NiPS₃ (nickel hexathiohypodiphosphate), atomically thin sheet
functional: GGA-PBE
remark: not the ground state
work function Φ: 5.27 eV

ZrVS₄, atomically thin sheet
functional: GGA-PBE
work function Φ: 5.75 eV

AsNbSe₄, atomically thin sheet
functional: GGA-PBEsol
remark: doubtful
work function Φ: 5.28 eV

PdTaNbS6, sheet, +1% biaxial strain in its plane
functional: optB86b-vdW
work function Φ: 5.68 eV